Computed values

bare W(110) surface, bis(ethylcyclopentadienyl)ruthenium adsorbed on a full inhibitor layer of butanethiol (bound by BuSH → C4H9S* + ½ H2; 6.1 per nm²), less one molecule per cell,, 1.48 nm² of surface per supercell
functional: optB88-vdW//r2SCAN+rVV10
remark: not checked against measurements; the reference layer relaxed to a lower form
molecular adsorption energy (negative if bound): -0.79 eV